Within an optimally tuned hybrid with spin-orbit coupling, Ag3TaTe3Se (Pmn2_1) is found to have a computed band gap of 1.28 eV.